{"formula": "Mg2CdZnO4", "sg": "P-4m2", "xc": "MACE-MPA-0 (machine-learned potential)", "lowest optical phonon at the zone centre (negative if imaginary) [cm⁻¹]": 75.31}
{"formula": "tetragonal Ti4Ag", "sg": "I4/mmm", "xc": "SevenNet-l3i5 (machine-learned potential)", "lowest optical phonon at the zone centre (negative if imaginary) [cm⁻¹]": 72.02}
{"formula": "orthorhombic InGaAlSb3", "sg": "Cmc21", "xc": "r2SCAN", "lowest optical phonon at the zone centre (negative if imaginary) [cm⁻¹]": 33.95, "mean lattice thermal conductivity at 300 K [W/(m K)]": 14.43, "mean lattice thermal conductivity at 300 K with a single isotope of each element [W/(m K)]": 14.55}
{"formula": "monoclinic Na2TiCrSe4", "sg": "P2/m", "xc": "r2SCAN", "lowest optical phonon at the zone centre (negative if imaginary) [cm⁻¹]": 85.18}